DFT results

wurtzite-phase Al0.67Sc0.33N (0001) layer between two grounded Ta-terminated TaC (111) contacts, 8 cation monolayers, alloy ordered with zigzag chains of the minor cation, misfit taken up by straining the rocksalt TaC, atomically abrupt interfaces, no domain walls, numbering starts at the interface with negative polarization charge by r2SCAN+rVV10 (remark: not checked against measurements) => polar cation–anion off-centring along the film normal in cation layer 1 0.45 Å, polar cation–anion off-centring along the film normal in cation layer 2 0.46 Å, polar cation–anion off-centring along the film normal in cation layer 3 0.45 Å, polar cation–anion off-centring along the film normal in cation layer 4 0.45 Å, polar cation–anion off-centring along the film normal in cation layer 5 0.45 Å, polar cation–anion off-centring along the film normal in cation layer 6 0.45 Å
NiCl2(ads) on NiAl(110) with Al/Ni termination by rev-vdW-DF2 => shortest adsorbate-surface Ni-Ni bond length 2.49 Å, shortest Ni–Al bond length between adsorbate and surface 2.65 Å, shortest Cl–Al bond length between adsorbate and surface 2.34 Å, d_Ni–Cl of the adsorbed species 2.15 Å
O solute at the bcc Mo Σ7 (321)[-111] STGB, interstitial impurity, 1.08 impurity atoms per nm² by LAK + Landauer transport (remark: the same calculation in r2SCAN missed its lab check on pure metals' clean boundaries; may not be converged) => added area-specific resistance vs. the undoped boundary 0.047 fΩ m², area-specific resistance 0.849 fΩ m², average electron reflection coefficient 49.3 %, Landauer conductance per unit area 0.5810 ×10¹⁵ S/m²
interstitial Na in amorphous SrTiO3, charge state +1, averaged over the lowest-energy site in each cell by DFT (r2SCAN) (remark: this method missed its lab check; a learned potential made the glass) => d_min(Na–X), X = any neighbouring atom 2.29 Å
zinc-blende SiGe (space group F-43m), vacancy of Si next to interstitial H, an ordered alloy, charge +1, atom: Si with 4 Ge at 2.40 to 2.44 Å, 3.8 Å from the defect by HSE06 ΔSCF on r2SCAN geometries (remark: such values missed their lab check; one k-point can split like atoms by about 0.3 eV; the frozen core may make Si's shifts 10 to 20% too large) => Si 2p core-level shift (CLS) referenced to the ideal bulk crystal 0.24 eV
ZnInGaO4 (space group R3m), Pt on In's site, ordered model, charge +1, no free-carrier scattering, 1e20 defects/cm³, averaged over directions by PBEsol (partly with r2SCAN force constants) + T-matrix and Boltzmann transport (remark: the same calculation in r2SCAN missed its lab check on dopants that give free carriers; the defect's scattering is probably a little low; the real, disordered material conducts heat much less well) => lattice thermal conductivity κL at 200 K 35.2 W m⁻¹ K⁻¹, lattice thermal conductivity κL at 400 K 15.1 W m⁻¹ K⁻¹, lattice thermal conductivity κL at 600 K 9.57 W m⁻¹ K⁻¹
an O vacancy holding one H in amorphous In-Ga oxide (In:Ga = 1:2) by hybrid DFT (HSE06) (remark: a learned potential made the glass; not checked against measurements) => std. dev. of the lowest single-hop energy barrier over sites, H migration among metal sites, charge state +1 0.74 eV, standard deviation over sites of the lowest single-hop barrier, charge +1, from H on metal to a hydroxyl 0.23 eV
wurtzite aluminum nitride (space group P63mc), interstitial oxygen (O_i), direction-averaged, q = -2, n_def = 1e20 cm⁻³, carrier-phonon scattering not included by PBEsol (partly with r2SCAN force constants) + T-matrix and Boltzmann transport (remark: the same calculation in r2SCAN missed its lab check on dopants that give free carriers; the defect's scattering is probably a little low) => lattice thermal conductivity κL at 200 K 135 W m⁻¹ K⁻¹, lattice thermal conductivity κL at 400 K 83.0 W m⁻¹ K⁻¹, lattice thermal conductivity κL at 600 K 62.4 W m⁻¹ K⁻¹
gaseous Nb(OH), name: hydroxoniobium by B2GP-PLYP-D3(BJ)//ωB97X-D3(BJ) (remark: the triplet is spin-contaminated, so the true gap may differ much) => electronic energy of the S = 1 state relative to the S = 2 state 0.41 eV
zincblende gallium phosphide (space group F-43m), oxygen on the phosphorus site (OP), charge 0, spin 1/2, about C3v symmetry, nucleus: O with 3 Ga at 2.00 Å, part of the defect, 2.9 Å from the atom with the most spin by PBEsol on HSE06 geometries => isotropic ¹⁷O HFCC -195 MHz, ¹⁷O dipolar hyperfine coupling T (A∥ = a_iso + 2T) -6.04 MHz, e²qQ/h for ¹⁷O 5.95 MHz, Voronoi spin population of the atom 0.099 electrons
cubic Sc4Ru7Ge6 (space group Im-3m), geometry optimized at the r²SCAN level by LAK => ballistic conductance per unit area across the (001) plane 0.303 ×10¹⁵ S/m², ballistic conductance per unit area across the (110) plane 0.307 ×10¹⁵ S/m², ballistic conductance per unit area across the (111) plane 0.307 ×10¹⁵ S/m²
SiBr2* on Si-terminated C54-TiSi2(111) by detailed balance with unit sticking on rev-vdW-DF2 (remark: this method missed its lab check on binding energies; some starts fell apart, so it may be short-lived) => lg(k_des/s⁻¹) at T = 200 °C -3.7, lg(k_des/s⁻¹) at T = 300 °C -0.1, lg(k_des/s⁻¹) at T = 400 °C 2.3
a-HfO2/1L-WSe2 heterostructure, W atom (bonded to 5 Se at 2.47 to 2.55 Å; 2.6 Å from the defect's centre; 3.0 Å into the monolayer WSe2 from the interface) at a Se vacancy (charge -2; 1.6 Å into the monolayer WSe2 from the interface) in a stack by HSE06 on HSE06+D3(BJ) geometries (remark: one small model of the interface) => q_W (IAO, ground state) 0.17 e
unsupported (110) slab of rutile GeO2 (space group P42/mnm) containing 4 cation layers, (2×1) surface cell of 36 Å², 2 H2O adsorbed per side by r2SCAN+rVV10 (remark: not checked against measurements) => cation Bader charge averaged over cation layer 1 on both sides (layer 1 = outermost) 2.57 e, cation Bader charge averaged over cation layer 2 on both sides (layer 1 = outermost) 2.59 e
ferroelectric Pca2_1 ZrO2(111) film sandwiched between Ru(0001) electrodes under short-circuit conditions, 6 cation planes thick, hcp Ru strained to fit the film, abrupt single-domain model, polarization counted from cubic fluorite, at the interface that the polarization points toward by r2SCAN+rVV10 (remark: not checked against measurements) => N_contacts/A for O(film)–Ru(electrode) 6.6 per nm², d_min(O_film–Ru_electrode) 2.03 Å, average O(film)–Ru(electrode) contact distance 2.08 Å, N_contacts/A for Zr(film)–Ru(electrode) 30.6 per nm², d_min(Zr_film–Ru_electrode) 2.97 Å, average Zr(film)–Ru(electrode) contact distance 3.35 Å
H interstitial near the amorphous Al2O3/amorphous SiO2 interface, site in a-SiO2 at 3.6 Å from interface no. 2, bound to 1 O in the +1 state and to 1 Si in the -1 state by HISS (remark: one site in one model; the same calculation in HSE06 missed its lab check) => Fermi level above the amorphous Al2O3 VBM at which charge states +1 and -1 have equal formation energy 4.83 eV
β-gallium oxide, diffusion of interstitial palladium, path: the lowest for long-range travel along one line, charge 0 by DFT (r2SCAN) (remark: not checked against measurements) => migration barrier at a hydrostatic volumetric strain of -1.5% 0.433 eV, migration barrier at a hydrostatic volumetric strain of +1.5% 0.467 eV, migration energy at -2% biaxial strain in the (001) plane 0.426 eV, migration energy at +2% biaxial strain in the (001) plane 0.494 eV, migration barrier Em, uniaxially stressed along [100] to -1% strain 0.457 eV, migration barrier Em, uniaxially stressed along [100] to +1% strain 0.447 eV
tetragonal dicopper antimonide (Cu2Sb) (space group P4/nmm), geometry optimized at the r²SCAN level by DFT-PBEsol => product of bulk resistivity and electron mean free path for current along a, with constant mean free path 10.6 ×10⁻¹⁶ Ω m², resistivity–mean free path product for transport along c, constant-λ approximation 13.0 ×10⁻¹⁶ Ω m², resistivity-mean free path product ρλ in the constant-λ approximation (from the orientationally averaged conductivity) 11.3 ×10⁻¹⁶ Ω m²
freestanding (110)-oriented nonpolar Pbcn HfO2 thin film with a thickness of 6 cation layers, bare slab, Miller indices for a 4.9 × 5.7 × 5.2 Å cell by r2SCAN+rVV10 (remark: not checked against measurements) => average metal–oxygen bond distance for surface O bonded to 2 cations 1.99 Å, average Bader charge of 2-fold coordinated surface O -1.25 e, average metal–oxygen bond distance for surface O bonded to 3 cations 2.08 Å, average Bader charge of 3-fold coordinated surface O -1.34 e
polar o-ZrO2 with 6.25% of the cations replaced by La and 1.56% of the O sites left vacant as compensation, film orientation (111), -3% biaxial strain, Zr30La2O63 simulation cell, one quasi-random structure by HSE06 on r2SCAN+rVV10 geometries (remark: not checked against measurements) => theoretical band gap (counting any defect levels) 5.09 eV
gaseous MoCl4(NCMe)2, name: bis(acetonitrile)tetrachloromolybdenum by binary-encounter-Bethe (BEB) theory on Hartree-Fock orbitals with an ωB97M-V threshold (remark: not checked against measurements; its ionization threshold is unsure; Hartree-Fock's electronic state may differ from DFT's) => maximum of the total ionization cross section σ_ion(E) for electron collisions 29.8 Å², energy of the electron-impact ionisation cross-section maximum 72 eV
aqueous-phase Ge-H cleavage reaction between HF and the Ge(SiH3)2F-H cluster representing SiGe, with 3 extra explicit water molecules and 1 M etchant, via an associative route by ωB97M-V/SMD//B3LYP-D4 (remark: this method missed its lab check; ωB97M-V's barriers for Ge and SiGe are far above those from measured etch rates) => Gibbs free energy of activation ΔG‡ at 25 °C for the greatest climb from the reactants or any previously reached minimum 122.7 kJ/mol, log10(k_Eyring/s⁻¹) per bond at 25 °C with 1 mol/L etchant -8.7, decimal logarithm of the second-order Eyring rate coefficient per bond in dm³ mol⁻¹ s⁻¹ at 25 °C and infinite dilution -8.7
gas-phase ion-pair formation e⁻ + BMeI → BMe⁺ + I⁻ + e⁻ by CCSD(T)//ωB97X-D3(BJ) (remark: not checked against measurements) => thermodynamic threshold energy at 0 K 8.23 eV
gaseous Fe(OAc)2⁺, sextet, cation of: bis(acetato)iron by ωB97M-V//ωB97X-D3(BJ) => quartet-state electronic energy with respect to the sextet state 0.23 eV